{"formula": "(101)-oriented alpha-cristobalite SiO2 with a silanol number of 4.9 OH/nm2 (all single silanols)", "case": "reaction Sn-O-H* + SiH(NMe2)3 → Sn-O-SiH(NMe2)2* + HNMe2 (next cycle's ligand exchange; following O-H* + SnCl4 → O-SnCl3* + HCl and then O-SnCl3* + H2O → O-SnCl2(OH)* + HCl and then O-SnCl2(OH)* + H2O → O-SnCl(OH)2* + HCl and then O-SnCl(OH)2* + H2O → O-Sn(OH)3* + HCl; the grafted Sn is bonded to one O and one OH of the surface), simulation cell of area 1.63 nm²", "xc": "r²SCAN+rVV10", "remark": "not checked against measurements; includes a rearrangement of the surface; the starting surface has a lower form", "adsorption energy before reaction (negative if bound) [eV]": -1.20}
{"formula": "clean rutile GeO2(110) surface", "case": "etch step CF4(g) → CF3 (on 1 O) + F (on 1 Ge) (CF4 breaking its C-F bond), in-plane cell area of 1.07 nm²", "xc": "rev-vdW-DF2//r²SCAN+rVV10", "remark": "not checked against measurements; sensitive to the slab's thickness", "adsorption energy before reaction (negative if bound) [eV]": -0.29, "reaction energy (from the separated reactants to the product) [eV]": -1.24}
{"formula": "diamond(100)-(2×1) surface whose dimer atoms each carry one F", "case": "etch step (*C)2CF2 + H(g) → (*C)CHF2 + *C• (H• breaking the C-C back bond; once the site has reacted with 1 F2), cell area 1.01 nm²", "xc": "HSE06-D3(BJ)//r²SCAN+rVV10", "remark": "not checked against measurements", "adsorption energy before reaction (negative if bound) [eV]": -0.02, "reaction energy (from the separated reactants to the product) [eV]": -2.15, "reaction energy (from the separated reactants to the product, at the best site found) [eV]": -2.83}
{"formula": "bare a-HfO2 slab", "case": "etch step CH3F(g) → CH3 (on 1 O) + F (on 1 Hf), with the surface's O-Hf formed, and Hf-O parted (CH3F breaking its C-F bond), cell area 1.19 nm²", "xc": "r²SCAN+rVV10", "remark": "not checked against measurements; one patch of a glass that a learned potential made", "adsorption energy before reaction (negative if bound) [eV]": -1.06, "reaction energy (from the separated reactants to the product) [eV]": -1.96}
{"formula": "HfF4(100)", "case": "ligand transfer F* + BCl3 → Cl* + BFCl2, which hands Cl to a top Hf atom (originally bonded to 6 F; already with 1 Cl in place of as many F), 1.52 nm² cell", "xc": "rev-vdW-DF2//r²SCAN+rVV10", "remark": "not checked against measurements", "adsorption energy before reaction (negative if bound) [eV]": -0.32, "reaction energy (from the separated reactants to the separated products) [eV]": 0.05, "reaction energy (from the separated reactants to the adsorbed products, before desorption) [eV]": -0.17, "desorption energy of the gaseous product [eV]": 0.23}
{"formula": "clean AlN(000-1)-2×2 with Al adatoms", "case": "reaction GaCl3(g) → GaCl2* + Cl* (dissociative adsorption; GaCl2 goes to the N rest atom and Cl to the Al adatom) at an adatom and the nearest rest atom (bare Al and bare N), 1.00 nm² cell", "xc": "HSE06-D3(BJ)//r²SCAN+rVV10", "remark": "not checked against measurements", "adsorption energy before reaction (negative if bound) [eV]": -5.67}
{"formula": "hydroxylated rutile SnO2(110) at terminal and bridging OH coverages of 4.7 and 4.7 per nm²", "case": "reaction OH* + H2S → SH* + H2O (surface group's replacement), surface supercell of 1.29 nm²", "xc": "RPBE//r²SCAN+rVV10", "remark": "not checked against measurements; sensitive to the slab's thickness", "adsorption energy before reaction (negative if bound) [eV]": 0.02, "reaction energy (from the separated reactants to the separated products) [eV]": -0.01, "reaction energy (from the separated reactants to the adsorbed products, before desorption) [eV]": 0.09, "desorption energy of the gaseous product [eV]": -0.10}
{"formula": "Ge(111), with one H on each top Ge atom", "case": "etch step (*Ge)SiF3 + HCl(g) → *GeH + SiClF3(g) (HCl breaking the last Si-Ge back bond), 1.25 nm² cell", "xc": "HSE06-D3(BJ)//r²SCAN+rVV10 with a ωB97M-V cluster correction", "remark": "not checked against measurements", "adsorption energy before reaction (negative if bound) [eV]": -0.20, "reaction energy (from the separated reactants to the separated products) [eV]": -0.51, "reaction energy (from the separated reactants to the adsorbed products, before desorption) [eV]": -0.74, "desorption energy of the gaseous product [eV]": 0.23}
{"formula": "GaP(110) at zero adsorbate coverage", "case": "etch step CCl4(g) → CCl3 (near the surface, with no covalent bond to it) + Cl (on 1 Ga) (CCl4 breaking its C-Cl bond), cell area 1.25 nm²", "xc": "r²SCAN+rVV10", "remark": "not checked against measurements", "adsorption energy before reaction (negative if bound) [eV]": -0.47, "reaction energy (from the separated reactants to the product) [eV]": -0.30}
{"formula": "β-Si3N4(0001) with surface group densities of 6.0 nm⁻² for OH and 6.0 nm⁻² for NH", "case": "etch step (*N)2(*NH)SiF + HF(g) → (*N)2SiF2···*NH2 (HF adding across the Si-N back bond (to *NH), with a neighbouring group of the surface as the proton's relay), in-plane cell area of 1.50 nm²", "xc": "r²SCAN+rVV10", "remark": "not checked against measurements; the surface is metastable, as it has a lower form", "adsorption energy before reaction (negative if bound) [eV]": -0.63}
{"formula": "F-terminated wurtzite ZnO(10-10) with 11.9 F/nm²", "case": "ligand transfer F* + Ga(NMe2)3 → NMe2* + GaF(NMe2)2, which hands NMe2 to a top Zn atom (originally bonded to 4 F and 1 O), cell area 1.34 nm²", "xc": "HSE06-D3(BJ)//r²SCAN+rVV10", "remark": "not checked against measurements; the surface is metastable, as it has a lower form", "adsorption energy before reaction (negative if bound) [eV]": -2.15, "reaction energy (from the separated reactants to the separated products) [eV]": -0.70}
{"formula": "(0001) surface of α-Al2O3, hydroxylated with 5.1 terminal and 5.1 bridging OH per nm²", "case": "reaction O-H* + MgCp2 → O-Mg(C5H5)* + CpH (first ligand exchange), simulation cell of area 1.37 nm²", "xc": "rev-vdW-DF2//r²SCAN+rVV10", "remark": "not checked against measurements; a ligand has slipped in that state; includes a rearrangement of the surface; other bonds change too", "adsorption energy before reaction (negative if bound) [eV]": -1.37}